DFT (r2SCAN) run on orthorhombic Mn2IrRh2PtAlGa (I212121) (remark: doubtful: it includes the strain energy of another functional's geometry) finished: alloy formation enthalpy from the P-4m2 parent compounds Mn2IrRh2PtAl2 and Mn2IrRh2PtGa2 = -0.755 meV/atom